Computed values

When Sr6TeSe2S3 in C2/m is calculated with r2SCAN+rVV10, the second-order elastic constant C11 is 106 GPa, the second-order elastic constant C12 is 17.5 GPa, the second-order elastic constant C13 is 19.1 GPa, the second-order elastic constant C22 is 87.4 GPa, the second-order elastic constant C23 is 38.9 GPa and the second-order elastic constant C33 is 85.4 GPa.
When La2Pd2Ga3 in C2/m is calculated with DFT-r2SCAN, the E_f is -0.79 eV atom⁻¹.
When Co14IrPt in P4/mmm is calculated with DFT-r2SCAN, the ρλ product along the least favorable axis is 9.14 ×10⁻¹⁶ Ω m² and the current spin polarization is 56 %.
We ran r2SCAN+rVV10 shifted to the HSE06 gap on Rb4LaCe3S8 in R-3m and found that its static refractive index n(0) is 1.99, its high-frequency dielectric constant is 3.96, its index of refraction at 589 nm is 2.04, its Δn(λ → ∞) is 0.091, its Δn at 589 nm is 0.107 and its reciprocal dispersive power is 23.
When Tl2CdTiO4 in Pmn21 is calculated with r2SCAN+rVV10, the magnitude of the Ti quadrupole coupling constant is 12.6 MHz and the maximum titanium nuclear quadrupole resonance (NQR) frequency is 2.56 MHz.
When BaMg9Ag3 in C2/m is calculated with DFT-r2SCAN, the ρλ product along the least favorable axis is 18.1 ×10⁻¹⁶ Ω m².
When C13H8ClNO4 in Cc is calculated with r2SCAN+rVV10, the E_f is -0.15 eV atom⁻¹.
We ran DFT-r2SCAN on Ni6Zn5Ge in Cmmm and found that its volume is 11.7 A^3/atom.
When Sr8Pd3Ag2 in Cmmm is calculated with DFT-r2SCAN, the CIELAB lightness is 82, the CIELAB a* is -2, the CIELAB yellow-blue coordinate b* is 11 and the metric chroma C*_ab is 11.
When ZnGeP in C2/m is calculated with DFT-r2SCAN, the P 3p electron count per atom (filled states) is 3.9 and the centroid of the occupied P 3p PDOS (E_VBM = 0) is -3.89 eV.
When Y4Rh7Si6 in Im-3m is calculated with DFT-r2SCAN, the electric field gradient V_zz at Y is 12.6 ×10²¹ V/m², the EFG asymmetry parameter η at the Y site is 0.00, the electric field gradient V_zz at Si is 2.20 ×10²¹ V/m² and the EFG asymmetry parameter η at the Si site is 0.00.
We ran DFT-r2SCAN on TiTaPdCu in P4mm and found that its magnitude of the Ta quadrupole coupling constant is 664 MHz, its maximum tantalum nuclear quadrupole resonance (NQR) frequency is 142 MHz, its electric field gradient V_zz at Pd is -6.08 ×10²¹ V/m², its EFG asymmetry parameter η at the Pd site is 0.00, its magnitude of the Pd quadrupole coupling constant is 97.0 MHz and its maximum palladium nuclear quadrupole resonance (NQR) frequency is 29.1 MHz.